{"formula": "Ti3SiC2", "sg": "P63/mmc", "case": "Sb on Si's site", "xc": "r2SCAN meta-GGA", "Bader charge on Sb [e]": -0.95, "magnetic moment on the Sb atom [μ_B]": 0, "V_rel [Å3]": 7.3, "closest Sb-Ti contact [Å]": 2.75, "closest Sb-Si contact [Å]": 3.18}
{"formula": "hydroxylated monoclinic HfO2(-111), with 2.3 terminal OH and 2.3 bridging OH per nm²", "case": "band of the Hf-O stretch of OH bonded to two Hf (mixed with the bend of OH bonded to two Hf; 2 modes per cell) at the reacting site after the step O-H* + TaCl5 → O-TaCl4* + HCl, 1.3 nm² cell", "xc": "rev-vdW-DF2", "remark": "the product may have lower forms", "bond length averaged over the stretching bonds [Å]": 2.103}